Simulation summary

We ran r2SCAN on HSE06 geometries on Si on Hf's site next to interstitial O in HfO2 [Pca21] (charge +1, spin 1/2, about C1 symmetry, nucleus: O with 3 Hf at 1.99 to 2.07 Å, 2.38 Å from the atom with the most spin) (remark: the electron may be partly the host's own; in a test radical the isotropic part was over 25% off the all-electron value) and found that its ¹⁷O isotropic hyperfine coupling constant is -10.6 MHz and its anisotropic ¹⁷O hyperfine coupling constant b (A∥ = a + 2b) is -8.36 MHz.